Computed values

Compound; Symmetry; System; Theory; ΔE_sub [eV]
BaCa3Pd8; No. 156; Y dopant on a Ca site (next to 4 Ca and 12 Pd), sublattice concentration 1/9; r2SCAN+SOC; -0.36
TiNbCAs; No. 164; B dopant on a C site (next to 6 Nb), sublattice concentration 1/8; HSE; -0.02